Computed values

r²SCAN run on ScF (Fm-3m), no spin finished: formation energy per atom = -1.9 eV atom⁻¹
r²SCAN run on NiCa16Si7O32 (Cm) finished: formation energy per atom = -3.2 eV atom⁻¹
r2SCAN+rVV10 run on Sc2Te3 (P-3m1) finished: formation energy per atom = -1.4 eV atom⁻¹
r²SCAN run on Cu2Mg2Sr (C2/m) finished: formation energy per atom = -0.1 eV atom⁻¹
r2SCAN+rVV10 run on CuPt3Sr4 (Pmm2) finished: formation energy per atom = -0.7 eV atom⁻¹
r²SCAN run on Ga3Fe5 (Fmm2) finished: formation energy per atom = -0.1 eV atom⁻¹
r2SCAN+rVV10 run on NaIn7Te4Se16 (I-4) finished: formation energy per atom = -0.5 eV atom⁻¹
HSE run on Tl2TiGe3O9 (P63/m) finished: formation energy per atom = -1.8 eV atom⁻¹
r²SCAN run on ZrCl (Fm-3m) finished: formation energy per atom = -0.4 eV atom⁻¹; vs measured: ZrCl (R-3m): formation enthalpy = -63 kcal/mol (single crystal, 298.15 K)
r²SCAN run on SnAu2Na3 (Fd-3m) finished: formation energy per atom = -0.3 eV atom⁻¹
r2SCAN+rVV10 run on Ba4Sb4Se11 (Pnnm) finished: formation energy per atom = -1.2 eV atom⁻¹
r2SCAN+U run on laihunite (Fe3Si2O8) finished: formation energy per atom = -2.3 eV atom⁻¹
r2SCAN+rVV10 run on InMgF5 (C2/c) finished: formation energy per atom = -3.3 eV atom⁻¹
HSE run on Mg5SrP4 (P-3m1) finished: formation energy per atom = -0.9 eV atom⁻¹
r2SCAN+U run on TiGdO3Cl (C2/m) finished: formation energy per atom = -3.4 eV atom⁻¹
HSEsol run on BeZnTe2 (P-4m2), spin-unpolarized finished: formation energy per atom = -0.5 eV atom⁻¹